Formula	Case	Theory	Remark	Relative energy (wurtzite phase = 0) [meV per formula unit]
AlN:Mg,Ge (8.33 and 8.33 cat%, respectively), layered hexagonal structure with the layers fixed flat	zero pressure, one Al40Mg4Ge4N48 SQS	r²SCAN	not checked against measurements	234.7